| Formula | System | Method | Remark | ΔE to the non-interacting products (reaction energy) [eV] | ΔE_rxn (adsorbed products, before desorption) [eV] | Energy required to desorb the gaseous product [eV] |
|---|---|---|---|---|---|---|
| amorphous InGaZnO4 with 6.9 OH per nm² | reaction O-H* + O-GaMe2* → (O)2GaMe* + CH4 (later ligand exchange; following O-H* + GaMe3 → O-GaMe2* + CH4; the grafted Ga is bonded to two O of the surface), 1.16 nm² cell | ωB97M-V//r2SCAN+rVV10 | not checked against measurements; one patch of a glass that a learned potential made; other bonds change too | 0.70 | 0.51 | 0.19 |